## a single Ta adatom at an A step (with a square microfacet) of Ni(111)
r2SCAN+rVV10 results
remark: the adatom is metastable, as it's lower once it enters or rearranges the surface
adsorption energy difference between the foot of the step and the terrace (step minus terrace, negative if the step is favored): -1.515 eV

## individual Sb adatom at the Pd(111) B-step with triangular microfacets
r2SCAN+rVV10 results
remark: the slab's magnetism may be an artefact
adsorption energy difference between the foot of the step and the terrace (step minus terrace, negative if the step is favored): -0.971 eV